According to r2SCAN with HSE06 band edges, Ga deposited on BAs (110) (remark: this method failed a lab check: a barrier's change between two contacts on one III–V crystal; this method failed a lab check: a barrier's change between two nitrides or other such compounds on Si or Ge) has an electron Schottky barrier of 1.64 eV and a hole Schottky barrier of 0.122 eV. According to r2SCAN+rVV10, tetragonal SrHBr (001) covered by cubic Laves phase PrPt$_2$ (100) has a minimum interfacial distance of 2.77 Å and an interfacial dipole of 0.512 eV. According to r2SCAN+rVV10, monoclinic Ga$_2$Se$_3$ (010) covered by tetragonal CuAlS$_2$ (110) has an interface separation energy of 1.24 J/m^2, a minimum interfacial distance of 2.29 Å and an interfacial dipole of 0.732 eV. At the r2SCAN+rVV10 level, trigonal Pr$_2$O$_3$ (0001) covered by antifluorite Na$_2$O (111) shows an interface separation energy of 0.924 J/m^2, a minimum interfacial distance of 2.69 Å and an interfacial dipole of -2.14 eV. At the HSE06 + spin-orbit coupling level, the In$_{0.125}$Ga$_{0.875}$As$_{0.125}$Sb$_{0.875}$/In$_{0.25}$Al$_{0.75}$As$_{0.375}$Sb$_{0.625}$ interface, strained to GaSb (001) shows a conduction band lineup (In$_{0.25}$Al$_{0.75}$As$_{0.375}$Sb$_{0.625}$ measured from In$_{0.125}$Ga$_{0.875}$As$_{0.125}$Sb$_{0.875}$) of 0.529 eV, a valence band lineup (In$_{0.125}$Ga$_{0.875}$As$_{0.125}$Sb$_{0.875}$ measured from In$_{0.25}$Al$_{0.75}$As$_{0.375}$Sb$_{0.625}$) of 0.465 eV, a computed band gap E$_g$ of In$_{0.125}$Ga$_{0.875}$As$_{0.125}$Sb$_{0.875}$ of 0.404 eV and a computed band gap E$_g$ of In$_{0.25}$Al$_{0.75}$As$_{0.375}$Sb$_{0.625}$ of 1.40 eV. At the DFT (r2SCAN) level, the Mg-Pd compound MgPd$_2$ in I4/mmm shows a cell volume per atom of 15.3 A^3/atom. According to r2SCAN+rVV10, rhombohedral Sb$_2$Te$_2$Se (0001) covered by trigonal MgBr$_2$ (0001) has an interface separation energy of 0.194 J/m^2, a minimum interfacial distance of 3.74 Å and an interfacial dipole of -0.0696 eV. At the DFT (r2SCAN) level, the Ti-In compound Ti$_3$In in Pm-3n (remark: the magnetic order is undecided) shows a net spin moment of 0.00 μB/atom. At the r2SCAN+rVV10 level, fcc Ac (111) covered by rhombohedral Y$_2$C (0001) shows an interface separation energy of 1.68 J/m^2, a minimum interfacial distance of 3.70 Å and a work function of Y$_2$C minus that of Ac of 1.02 eV. According to HSE06 + spin-orbit coupling, In0.125Ga0.875As0.125Sb0.875/In0.3125Al0.625Ga0.0625Sb on GaSb(001) has a conduction band lineup (In$_{0.3125}$Al$_{0.625}$Ga$_{0.0625}$Sb measured from In$_{0.125}$Ga$_{0.875}$As$_{0.125}$Sb$_{0.875}$) of 0.647 eV, a valence band lineup (In$_{0.125}$Ga$_{0.875}$As$_{0.125}$Sb$_{0.875}$ measured from In$_{0.3125}$Al$_{0.625}$Ga$_{0.0625}$Sb) of 0.145 eV, a computed band gap E$_g$ of In$_{0.125}$Ga$_{0.875}$As$_{0.125}$Sb$_{0.875}$ of 0.404 eV and a computed band gap E$_g$ of In$_{0.3125}$Al$_{0.625}$Ga$_{0.0625}$Sb of 1.20 eV. At the DFT (r2SCAN) level, CaPt on amorphous Al$_2$O$_3$ (remark: a learned potential made the glass) shows a Φ$_m$ of the separated electrode of 2.56 eV and an unrelaxed work of separation of 1.94 J/m^2. At the r2SCAN+rVV10 with HSE06 band edges level, the cubic GaSb (110)/C-type Lu$_2$O$_3$ (110) interface shows a valence band lineup (GaSb measured from Lu$_2$O$_3$) of 2.70 eV and a conduction band lineup (GaSb measured from Lu$_2$O$_3$) of -2.41 eV. According to r2SCAN+rVV10, tetragonal SrAu$_2$O$_4$ (112) covered by orthorhombic CaBr$_2$ (010) has an interface separation energy of 1.15 J/m^2, a minimum interfacial distance of 2.13 Å and an interfacial dipole of 0.107 eV. According to r2SCAN+rVV10, tetragonal ZrAl$_3$ (001) covered by hexagonal TaS$_2$ (0001) has an interface separation energy of 1.81 J/m^2, a minimum interfacial distance of 2.57 Å and a work function of TaS$_2$ minus that of ZrAl$_3$ of 1.84 eV. At the r2SCAN+rVV10 level, cubic CdS (100) covered by cubic CaS (100), lattice match 2 shows an interface separation energy of 0.867 J/m^2, a minimum interfacial distance of 2.75 Å and an interfacial dipole of -1.10 eV. At the DFT (r2SCAN) level, Rh deposited on Ge (110) shows an interfacial energy γ of -1.39 J/m^2. At the DFT (r2SCAN) level, MgB2C2 in Cmce shows a cell volume per atom of 9.5 A^3/atom. At the r2SCAN+rVV10 level, orthorhombic Ca$_2$SnO$_4$ (010) covered by hexagonal ZnO (0001)B, lattice match 2 shows an interface separation energy of 2.25 J/m^2 and a minimum interfacial distance of 1.99 Å. At the r2SCAN+rVV10 level, P63/mmc Ti(0001) on F-43m AlSb(110), fit 3 (remark: this method failed a lab check: work of separation) shows an interface separation energy of 2.51 J/m^2. According to r2SCAN+rVV10, cubic Rb$_2$O (111) covered by B2 HoRh (111) has a minimum interfacial distance of 2.21 Å and an interfacial dipole of 3.16 eV. According to r2SCAN+rVV10 with HSE06 band edges, P63/mmc WSe2(0001) on C2/c Ta2O5(100) has a valence band lineup (WSe$_2$ measured from Ta$_2$O$_5$) of 3.75 eV and a conduction band lineup (WSe$_2$ measured from Ta$_2$O$_5$) of 0.480 eV. At the r2SCAN+rVV10 level, Fm-3m CoSi2(111) on Fm-3m ScAs(100) shows an interface separation energy of 1.42 J/m^2, a minimum interfacial distance of 2.39 Å and a work function of CoSi$_2$ minus that of ScAs of 0.855 eV. According to r2SCAN+rVV10, P4mm BaTiO3(110) on P21/c LaTaO4(100) has an interface separation energy of 1.34 J/m^2, a minimum interfacial distance of 2.36 Å and an interfacial dipole of 0.262 eV. At the r2SCAN+rVV10 level, hexagonal GaN (0001)A covered by cubic ThN (111) shows a minimum interfacial distance of 2.28 Å and an interfacial dipole of -2.31 eV.